DFT results

* cubic N₄Si₃, +3.6% shear deformation between [001] and [110]: GFN1-xTB (tight binding) strain energy 7.498 meV atom⁻¹, shear component of the stress tensor 7.396 GPa
* Br₄CdCo, atomically thin sheet, biaxial in-plane strain ε = +1%: SevenNet-0 (machine-learned potential) strain energy 1.080 meV atom⁻¹, avg. in-plane σ2D (tension > 0) 0.386 N/m
* CdS₃Se₃Zn₅ (P3m1, no. 156), +1.5% shear deformation between [11̄00] and [112̄0]: Stillinger-Weber (force field) strain energy 0.531 meV atom⁻¹, shear component of the stress tensor 0.498 GPa
* CNNbV (R3m, no. 160), (0001) plane strained biaxially by -2.4%, remaining dimensions unchanged: MACE-MPA-0 (machine-learned potential) strain energy 22.35 meV atom⁻¹, average in-plane normal stress (+ tensile, − compressive) -15.83 GPa